Crystal & Case & Method & Number of vacant Mo sites left & Number of vacant S sites left & Number of atoms left out of place (interstitial, shifted or on another element's site) & Number of atoms that took a like atom's site & Final distance of the struck atom from its site [Å] \\
\hline
MoS$_{2}$ (molybdenum disulfide) & recoiling Mo atom, 2H phase, S coordination 6, 150 atoms, 0 K, r2SCAN+rVV10 a and c, recoil ~3° from the direction opposite one bond, 42° from the nearest bond, polar angle 47° from c, impact parameter 1.3 Å relative to the S atom 3.8 Å ahead, one trajectory, recoil energy 27.1 eV & r2SCAN molecular dynamics & 1 & 0.00 & 1 & 0.00 & 3.0 \\